Computed values

At the DFT-r2SCAN level, Lu₂IrPd in Fm3̄m shows a room-temperature resistivity of 6 micro-ohm cm. At the PBEsol, for the best-conducting or the mean polarisation level, CaGa₇ in Fm3̄m (wavelength: 633, thickness: 10) shows an energy of the lowest-lying plasmon mode for the most conducting or the mean polarization of 13.48 eV. According to DFT-r2SCAN, Sn(BF4)F in P-1 has a total magnetic moment per atom of 0.0 μB per atom. According to DFT-r2SCAN, TcOsAl2 in P4/mmm has a total magnetic moment per atom of 0.0 μB per atom.